Computed values

Compound, Space group, System, Method, Remark, Result
3R-MoSSe, R3m, "2D slab, 2 ML", PBE+D3(BJ), doubtful, m_e* 0.55 m_e
Ag4TiS4, I-42m, "(100)-oriented surface, 5.9 Å thick layer", PBEsol, -, EA 4.6 eV